Relaxed structures from a DFT study of one impact of a neutral 25 eV Ne atom on bare Si(100), with buckled dimers (p(2×2)); incident along the normal, aimed at a point 0.1 Å from the highest Si atom, on a line that passes 0.10 Å from Si at the top and 1.82 Å from Si 1.4 Å below the top

They can include metastable forms, forms that only their symmetry keeps from distorting, and reference structures, such as a clean host or a free molecule. Many lattices were held, and may come from another functional. Learned potentials proposed many of the starting structures, and made any amorphous part.

A slab after an impact (32 H and 144 Si atoms), relaxed in r2SCAN with the first 64 atoms held:
176
Lattice="10.8715 10.8715 0 -10.8715 10.8715 0 0 0 25.9" pbc="T T F"
H -1.903 3.509 2
H 3.515 3.532 2.007
H -0.791 4.62 2
H 4.622 4.638 2.007
H -4.622 6.233 2.007
H 0.791 6.251 2
H -3.515 7.339 2.007
H 1.903 7.362 2
H -7.338 8.945 2
H 3.533 8.945 2
H -1.92 8.968 2.007
H 8.951 8.968 2.007
H -6.227 10.056 2
H -0.814 10.074 2.007
H 4.644 10.056 2
H 10.057 10.074 2.007
H -10.057 11.669 2.007
H -4.644 11.687 2
H 0.814 11.669 2.007
H 6.227 11.687 2
H -8.951 12.775 2.007
H -3.533 12.798 2
H 1.92 12.775 2.007
H 7.338 12.798 2
H -1.903 14.381 2
H 3.515 14.404 2.007
H -0.791 15.492 2
H 4.621 15.51 2.007
H -4.622 17.105 2.007
H 0.791 17.123 2
H -3.515 18.211 2.007
H 1.903 18.234 2
Si 0 0 2.928
Si -2.718 2.718 2.928
Si 2.718 2.718 2.928
Si -5.436 5.436 2.928
Si 0 5.436 2.928
Si 5.436 5.436 2.928
Si -8.154 8.154 2.928
Si -2.718 8.154 2.928
Si 2.718 8.154 2.928
Si 8.154 8.154 2.928
Si -5.436 10.872 2.928
Si 0 10.872 2.928
Si 5.436 10.872 2.928
Si -2.718 13.589 2.928
Si 2.718 13.589 2.928
Si 0 16.307 2.928
Si -1.359 1.359 4.287
Si -4.077 4.077 4.287
Si 1.359 4.077 4.287
Si -6.795 6.795 4.287
Si -1.359 6.795 4.287
Si 4.077 6.795 4.287
Si -9.513 9.513 4.287
Si -4.077 9.513 4.287
Si 1.359 9.513 4.287
Si 6.795 9.513 4.287
Si -6.795 12.231 4.287
Si -1.359 12.231 4.287
Si 4.077 12.231 4.287
Si -4.077 14.948 4.287
Si 1.359 14.948 4.287
Si -1.359 17.666 4.287
Si -2.718 5.434 5.634
Si -0.009 8.159 5.619
Si -8.148 10.871 5.637
Si 2.715 10.869 5.622
Si 8.158 10.871 5.649
Si -5.438 13.593 5.632
Si 5.439 13.591 5.618
Si 0 2.718 5.661
Si 2.715 5.438 5.657
Si -5.427 8.14 5.674
Si 5.433 8.151 5.655
Si -2.723 10.875 5.662
Si -0.001 13.541 5.693
Si -2.757 16.297 5.662
Si 2.774 16.301 5.689
Si 0.024 19.056 5.654
Si -0.008 16.328 5.906
Si -1.375 4.089 7.005
Si -4.063 6.745 7.027
Si 1.323 6.811 6.981
Si -6.782 9.548 7.004
Si -1.37 9.48 6.988
Si 4.043 9.52 6.991
Si -9.476 12.229 6.999
Si 1.387 12.177 7.037
Si 6.773 12.247 6.985
Si -4.1 12.258 7.004
Si -6.776 14.938 6.996
Si 4.109 14.89 7.041
Si -4.076 17.663 7.03
Si -1.342 20.381 7.01
Si -1.457 14.873 7.108
Si 1.465 17.774 7.1
Si 2.651 8.182 8.331
Si -10.775 10.809 8.343
Si 5.38 10.923 8.317
Si 8.137 13.588 8.348
Si -2.687 19.006 8.345
Si -0.046 5.487 8.357
Si -2.711 8.121 8.359
Si -0.031 10.831 8.351
Si -5.451 10.922 8.375
Si 2.738 13.541 8.382
Si -8.118 13.585 8.367
Si 5.486 16.217 8.408
Si -5.42 16.276 8.373
Si -8.037 8.237 8.477
Si -2.839 13.568 8.488
Si 0.002 16.342 8.481
Si 6.785 9.551 9.545
Si -1.27 1.36 9.563
Si 1.381 4.144 9.613
Si 4.054 6.82 9.589
Si -4.077 9.518 9.63
Si -6.73 6.742 9.698
Si -1.37 12.217 9.669
Si 1.385 14.913 9.695
Si -1.4 6.787 9.817
Si -9.447 9.53 9.85
Si 1.29 9.473 9.775
Si 4.035 12.181 9.82
Si -6.77 12.284 9.814
Si -1.369 17.743 9.848
Si 6.811 14.828 9.865
Si -4.085 15.024 9.892
Si 5.354 8.271 10.842
Si 8.256 10.814 10.842
Si 0.055 2.728 10.893
Si 2.722 5.49 10.987
Si -5.389 8.154 10.965
Si -2.75 10.871 10.96
Si -0.076 13.623 10.971
Si 2.771 16.263 10.989
Si -2.734 5.39 11.214
Si -0.049 8.141 11.223
Si -8.066 10.889 11.216
Si 2.593 10.858 11.152
Si 0.098 19.01 11.236
Si 5.437 13.419 11.274
Si -5.432 13.634 11.257
Si -2.728 16.44 11.277
Si 1.38 1.494 12.382
Si -1.251 3.973 12.412
Si 6.652 7.149 12.388
Si 4.009 9.441 12.361
Si 1.166 12.257 12.429
Si 4.198 4.364 12.518
Si 1.259 6.621 12.516
Si -4.192 6.778 12.473
Si -6.611 9.493 12.47
Si -1.377 9.67 12.46
Si 9.745 9.76 12.467
Si 6.88 11.777 12.497
Si -4.087 12.095 12.467
Si -1.254 15.005 12.493
Si 4.115 15.006 12.504
Si 1.412 17.48 12.475
Si 7.502 9.382 12.871
Si 2.122 3.567 13.141
Si -7.413 7.429 13.099
Si 3.339 7.424 13.125
Si -3.419 8.851 13.11
Si 8.92 12.71 13.108
Si -2.039 12.923 13.097
Si 2.015 14.282 13.088
Si -0.203 0.525 13.856
Si 0.374 4.903 13.912
Si -5.87 5.868 13.881
Si 5.088 6.093 13.926
Si -4.964 10.409 13.915
Si -0.485 11.364 13.879
Si 0.474 15.831 13.905

A slab after an impact (32 H and 144 Si atoms), relaxed in r2SCAN with the first 64 atoms held:
176
Lattice="10.8715 10.8715 0 -10.8715 10.8715 0 0 0 25.9" pbc="T T F"
H -1.903 3.509 2
H 3.515 3.532 2.007
H -0.791 4.62 2
H 4.622 4.638 2.007
H -4.622 6.233 2.007
H 0.791 6.251 2
H -3.515 7.339 2.007
H 1.903 7.362 2
H -7.338 8.945 2
H 3.533 8.945 2
H -1.92 8.968 2.007
H 8.951 8.968 2.007
H -6.227 10.056 2
H -0.814 10.074 2.007
H 4.644 10.056 2
H 10.057 10.074 2.007
H -10.057 11.669 2.007
H -4.644 11.687 2
H 0.814 11.669 2.007
H 6.227 11.687 2
H -8.951 12.775 2.007
H -3.533 12.798 2
H 1.92 12.775 2.007
H 7.338 12.798 2
H -1.903 14.381 2
H 3.515 14.404 2.007
H -0.791 15.492 2
H 4.621 15.51 2.007
H -4.622 17.105 2.007
H 0.791 17.123 2
H -3.515 18.211 2.007
H 1.903 18.234 2
Si 0 0 2.928
Si -2.718 2.718 2.928
Si 2.718 2.718 2.928
Si -5.436 5.436 2.928
Si 0 5.436 2.928
Si 5.436 5.436 2.928
Si -8.154 8.154 2.928
Si -2.718 8.154 2.928
Si 2.718 8.154 2.928
Si 8.154 8.154 2.928
Si -5.436 10.872 2.928
Si 0 10.872 2.928
Si 5.436 10.872 2.928
Si -2.718 13.589 2.928
Si 2.718 13.589 2.928
Si 0 16.307 2.928
Si -1.359 1.359 4.287
Si -4.077 4.077 4.287
Si 1.359 4.077 4.287
Si -6.795 6.795 4.287
Si -1.359 6.795 4.287
Si 4.077 6.795 4.287
Si -9.513 9.513 4.287
Si -4.077 9.513 4.287
Si 1.359 9.513 4.287
Si 6.795 9.513 4.287
Si -6.795 12.231 4.287
Si -1.359 12.231 4.287
Si 4.077 12.231 4.287
Si -4.077 14.948 4.287
Si 1.359 14.948 4.287
Si -1.359 17.666 4.287
Si -2.712 5.43 5.639
Si 0.009 8.145 5.638
Si -8.168 10.885 5.645
Si 2.715 10.868 5.614
Si -5.446 13.6 5.645
Si 5.443 13.588 5.614
Si -0.003 2.723 5.667
Si 2.716 5.436 5.667
Si -5.429 8.151 5.669
Si 5.43 8.153 5.651
Si -2.712 10.862 5.669
Si 8.158 10.873 5.651
Si -0.007 13.542 5.677
Si -2.761 16.295 5.654
Si 2.769 16.311 5.678
Si 0.015 19.067 5.656
Si -0.016 16.321 5.897
Si -1.372 4.09 7.026
Si -4.046 6.775 7.012
Si 1.349 6.806 7.025
Si -1.336 9.48 7.011
Si 4.048 9.528 6.985
Si -6.796 9.554 6.993
Si -9.509 12.229 7.031
Si -4.114 12.231 6.993
Si 1.387 12.189 7.008
Si 6.784 12.257 6.988
Si -6.79 14.942 7.031
Si 4.123 14.919 7.008
Si -4.084 17.655 7.017
Si -1.346 20.39 7.021
Si -1.472 14.857 7.087
Si 1.452 17.776 7.087
Si 5.374 10.933 8.307
Si 2.725 13.583 8.31
Si -2.698 19.002 8.322
Si -5.385 5.394 8.371
Si -0.034 5.471 8.392
Si -2.696 8.134 8.376
Si 2.72 8.174 8.374
Si -10.845 10.845 8.399
Si 0.042 10.823 8.368
Si -5.486 10.924 8.387
Si -8.152 13.587 8.398
Si 8.135 13.587 8.378
Si -5.405 16.28 8.397
Si -8.07 8.263 8.458
Si -2.826 13.506 8.462
Si -0.03 16.336 8.454
Si 6.767 9.532 9.515
Si -4.089 9.529 9.628
Si 1.379 14.928 9.646
Si 1.336 4.096 9.69
Si -6.751 6.772 9.658
Si 4.124 6.835 9.684
Si -1.333 12.188 9.66
Si 9.467 12.18 9.693
Si 4.035 12.272 9.742
Si -1.37 6.807 9.841
Si -9.492 9.533 9.848
Si 1.402 9.507 9.818
Si 6.804 14.906 9.822
Si -1.401 17.705 9.82
Si -6.826 12.264 9.851
Si -4.096 14.93 9.85
Si -0.004 13.58 10.949
Si 2.728 16.313 10.945
Si -0.04 2.701 10.991
Si 2.735 5.47 10.98
Si -5.429 8.176 10.956
Si 5.529 8.224 10.973
Si 8.075 10.771 10.968
Si -2.738 10.868 10.959
Si -2.757 5.439 11.217
Si 0 8.196 11.212
Si 2.76 10.916 11.185
Si 5.39 13.548 11.184
Si -2.711 16.286 11.198
Si 0.023 19.018 11.191
Si -8.159 10.887 11.261
Si -5.453 13.601 11.264
Si 1.501 6.845 12.443
Si 4.518 9.846 12.381
Si 6.476 11.797 12.375
Si -1.21 14.946 12.434
Si 4.066 15.071 12.448
Si 1.363 17.519 12.431
Si 1.193 1.379 12.487
Si -1.394 3.957 12.46
Si 4.066 4.263 12.49
Si -4.239 6.804 12.465
Si 6.83 6.924 12.468
Si -6.651 9.512 12.471
Si 9.373 9.457 12.461
Si -1.364 9.675 12.466
Si -4.076 12.092 12.472
Si 1.236 12.239 12.451
Si 3.653 7.726 13.145
Si -3.412 8.851 13.122
Si -2.017 12.899 13.113
Si 1.989 14.318 13.1
Si 3.409 18.325 13.11
Si 8.579 12.692 13.16
Si 2.137 3.311 13.392
Si 0.545 4.913 13.463
Si 5.056 6.016 13.745
Si 10.278 11.265 13.677
Si -2.211 18.505 13.745
Si -4.965 10.404 13.89
Si -0.451 11.352 13.877
Si 0.427 15.884 13.861
Si 4.955 16.759 13.873
